(11-20)-oriented elemental ruthenium surface, 8.2 Å film
functional: PBEsol
WF: 4.18 eV
expt.: Ru (hcp, P63/mmc): work function = 4.71 eV (298 K)

(010)-oriented MnP-type platinum monosilicide surface, 5.5 Å film
functional: PBEsol
WF: 4.82 eV
expt.: PtSi (Pnma): work function = 5.4 eV (300 K)

(11-20)-oriented YTaC₂ surface [R-3m, no. 166], 4.9 Å film
functional: LDA
WF: 3.79 eV

VWN2 [Imm2], (100) surface, 5.6 Å film
functional: r2SCAN
WF: 4.58 eV

zinc-blende TiC [F-43m], (110) surface, 5.0 Å film
functional: PBEsol
WF: 3.53 eV
expt.: TiC (Fm-3m): work function = 3.7 eV ((110) face)

ordered Hf₀.₅Zr₀.₅STe₀.₅Se₀.₅, nanosheet
functional: PBEsol
remark: doubtful
WF: 5.21 eV

(100)-oriented HfNiSi₂ surface [Pmn2₁, no. 31], 7.7 Å film
functional: PBE
WF: 4.14 eV

Ta₂BP, (11-20) surface slab, about 8 Å thick (on the ordered crystal's own axes), with Ga for the outermost B
functional: revPBE
WF: 4.61 eV

(110)-oriented KTl₂Bi surface [Fm-3m, no. 225], 8.6 Å film
functional: PBE
WF: 3.00 eV

Sc₂Al, (11-20) surface slab, about 7 Å thick
functional: LDA
WF: 3.99 eV

elemental chromium, (111) surface slab, about 7 Å thick, with Mn for the outermost Cr
functional: LDA
remark: doubtful
WF: 4.40 eV

BiSbTe₃, neutral vacancy on the Sb sublattice (VSb) in a sheet, 20-atom cell
functional: SCAN
remark: doubtful: the cell, or its vacuum, may be too small for this result
WF: 5.24 eV

(110)-oriented BeCo₂Si surface [Fm-3m, no. 225], 9.4 Å film
functional: LDA
WF: 5.39 eV

ordered Sn₀.₅Ge₀.₅C, neutral vacancy on the Ge sublattice (VGe) in a sheet, 32-atom cell
functional: PBE
WF: 4.50 eV

(10-10)-oriented Sn₂CGe surface [P6₃mc, no. 186], 10.1 Å film
functional: PBE
WF: 4.61 eV

Hf₃TaSSe₇ [Cm, no. 8], nanosheet, 1 layer
functional: PBE
WF: 4.97 eV